gaseous Co(C10H16BN4)2 (C10H16BN4 has SMILES Cc1cc(C)n([BH2-]n2nc(C)cc2C)n1), from the crystal with space group P21/c, 4 formula units per primitive cell; r2SCAN on an unrelaxed geometry taken from a crystal; energy of S = 1/2 above S = 3/2: 78 kJ/mol; energy of S = 5/2 above S = 3/2: 396 kJ/mol